metal stack of fcc Ir(111), 7 atomic planes of hexagonal close-packed Ru(0001), and fcc Ir(111), listed from the bottom up, strained by up to 0.4%, close-packed rows parallel, the two leads twinned
functional: PBEsol with spin–orbit coupling + Landauer transport
remark: the same calculation in r2SCAN missed its lab check on sharp joins of pure metals; an idealized interface
Sharvin-corrected specific resistance: 0.494 fΩ m²
R̄: 47.4 %
specific Landauer conductance (per unit area): 0.9590 ×10¹⁵ S/m²

amorphous indium-zinc oxide (5:1 In:Zn), O atom (bonded to 2 In and 2 Zn; 2.90 Å from the defect) at interstitial H (charge -1; as a hydroxyl; nearest metals Zn at 2.2 Å, In at 2.4 Å, In at 2.5 Å, In at 2.7 Å and In at 3.1 Å)
functional: r2SCAN meta-GGA
remark: such values missed their lab check; a learned potential made the glass; the structure isn't a minimum in HSE06; it may ionize in a larger cell; metals trap two of the electrons, and in HSE06 such forms are almost never as stable as charge +1; includes a lasting rearrangement of the glass; the sign means little, as η is near 1
electric quadrupole coupling constant C_Q of the O-17 nucleus: -3.36 MHz
quadrupolar asymmetry parameter ηQ: 0.93

Al (Fm-3m), Br trapped at a vacancy, vacancies in equilibrium, under 1 bar each of HBr and H2, if no compound forms
functional: r2SCAN+rVV10 on rescaled r2SCAN geometries
remark: not checked against measurements
log10 of the bromine solubility (atoms per host atom) at 100 °C: -39.1
log10 of the bromine solubility (atoms per host atom) at 400 °C: -23.5
log10 of the bromine solubility (atoms per host atom) at 800 °C: -16.2

O-covered GaAs(110) at a coverage of 8.9 O atoms/nm², starting from the clean surface, removal of one surface atom as GaO(g), A = 1.35 nm² per surface cell
functional: rev-vdW-DF2//r2SCAN+rVV10
remark: not checked against measurements; a rebuilt layer, which a real surface needn't reach; an upper bound
removal energy at the easiest site found, with any ligands taken from the surface: 5.38 eV

OH-terminated α-quartz SiO2(0001) with 9.7 OH nm⁻² as geminal silanols, Cl atom (bonded to Ta; Cl-Ta 2.31 Å; one of 4 alike) of intact adsorbed TaCl5, surface coverage 0.70 nm⁻²
functional: PBEsol ΔSCF on r2SCAN+rVV10 geometries
remark: not checked against measurements
Cl 2p3/2 chemical shift referenced to gas-phase TaCl5, mean of 5 Cl bonded to Ta: -1.24 eV

the second transition state in the aqueous oxidation of the Si-Si bond of SiH(SiH3)(OH)-SiH3 (a cluster model of silicon) by H2SO5, 3 further explicit waters, etchant at 1 mol/L, its parts already together, multistep oxidation; at this point: 2 Si-O bonds form, Si-Si breaks, O-O breaks and H transfer
functional: ωB97M-V/SMD//B3LYP-D4
remark: probably too high, as this functional overestimates saddles with a long O-O bond
bond order (Wiberg) of the Si–Si linkage to the departing fragment: 0.70
IAO atomic charge at the Si centre: 0.78 e
net atomic charge of the leaving Si from IAO population analysis: 0.44 e
Si-O WBO (bond being formed): 0.08

Si dangling bond (backed by two Si and one Ge) with N in place of the Si near the interface of HfO2/SiO2 on Si0.5Ge0.5(001) strained to Si, interface 1 (upper (001) face of Si0.5Ge0.5 under SiO2), 0.6 Å into Si0.5Ge0.5
functional: HSE06 hybrid DFT
remark: one site in one model; this method missed its lab check
thermodynamic charge-state transition energy (0/-1) from the valence band top of Si0.5Ge0.5: 0.71 eV

amorphous In-Ga oxide (In:Ga = 1:2), O atom (bonded to 2 In and 2 Ga; 3.71 Å from the defect) at an O vacancy holding one H (charge -1; as H on metal; the missing O was bonded to 1 In and 3 Ga; nearest metals Ga at 1.4 Å, Ga at 2.0 Å, Ga at 2.3 Å, In at 3.1 Å and Ga at 3.3 Å)
functional: r2SCAN meta-GGA
remark: not checked against measurements; a learned potential made the glass; metals trap two of the electrons, and in HSE06 such forms are almost never as stable as charge +1; without the cell's charged background, about 0.2 eV higher per unit of positive charge; with the core hole its sign may differ
initial-state O 1s core-level shift (CLS) from the mean O binding energy in the defect-free film: -0.31 eV
initial-state chemical shift of the O 1s XPS binding energy from the same atom's defect-free value: -0.52 eV

titanium disilicide (TiSi2) (Cmcm, #63), Al_Ti
functional: r2SCAN meta-GGA
remark: not checked against measurements
solution energy of Al relative to bulk Al and bulk Ti: 3.84 eV

gas-phase reaction RhCl(PF3)2 → RhCl(PF3) + PF3
functional: a collision-limit estimate on CCSD(T)//PBE0-D3(BJ)
remark: not checked against measurements; spin-orbit coupling is treated only roughly; a ground state's spin is unsure
upper-bound log10 k(p→∞) at 300 °C, with k in s⁻¹: -0.1
upper-bound log10 k(p→∞) at 400 °C, with k in s⁻¹: 2.8

clean β-Ga2O3(010), ordered monolayer of the sulfonic acid C8H18O3S (R-SO3H → RSO3* + H*, R = octyl, H* on a surface anion), 3-molecule cell, 4.37 molecules/nm²
functional: r2SCAN+rVV10 on rev-vdW-DF2 geometries
remark: this kind of calculation missed its lab check; such changes were mostly too negative
Φ_coated − Φ_uncoated (step in E_vac at zero band bending): -1.18 eV

gaseous AsOCl, name: chlorooxoarsenic
functional: binary-encounter-Bethe (BEB) theory on G0W0 levels//ωB97X-D3(BJ)
remark: not checked against measurements
electron energy at the peak of the ionisation cross section: 74 eV

reaction RuCp2* → Ru(Cp)* + (Cp)* on Ru(0001) precovered with 3.8 CO per nm², lateral cell area: 1.59 nm²
functional: harmonic transition-state theory on RPBE//rev-vdW-DF2
remark: the saddle is mainly another motion than the bond's breaking; may be too fast, as any rise to the separated fragments isn't counted; the reactant is unbound in this method, so this means little
log10(kf/s⁻¹) at 200 °C: -3.0
log10(kf/s⁻¹) at 300 °C: -0.3
log10(kf/s⁻¹) at 400 °C: 1.6

gas-phase addition TS for MoO2Cl2 + HF → MoO(OH)Cl2F, singlet pathway
functional: ωB97X-D3(BJ)
absolute frequency of the imaginary mode: 906 cm-1
overall charge on the first reactant's atoms by Hirshfeld (stockholder) partitioning: 0.16 e

extra Rh atom in amorphous sp²-bonded BN, for q = +2, averaged over cells with only the lowest-energy site of each counted
functional: r2SCAN meta-GGA
remark: the glass is a bond-switching model
Bader charge on the Rh atom: 0.77 e
total magnetic moment: 1 μB

amorphous 1:2:1 indium-gallium-zinc oxide, Ga atom (bonded to 4 O; 3.56 Å from the defect) at interstitial H (charge -1; as H on metal; nearest metals Ga at 1.7 Å, In at 2.1 Å, Zn at 3.5 Å, Ga at 3.6 Å and Ga at 3.8 Å)
functional: r2SCAN meta-GGA
remark: not checked against measurements; a learned potential made the glass; usually not the lowest form at this charge; includes a lasting rearrangement of the glass; without the cell's charged background, about 0.2 eV higher per unit of positive charge; with the core hole its sign may differ
initial-state Ga 1s core-level shift (CLS) from the mean Ga binding energy in the defect-free film: -0.05 eV
initial-state chemical shift of the Ga 1s XPS binding energy from the same atom's defect-free value: -0.27 eV